WZnS4 (space group #13) was studied in r2SCAN+rVV10, where its W–neighbour distance averaged over the 6 closest atoms equals 2.387 Å.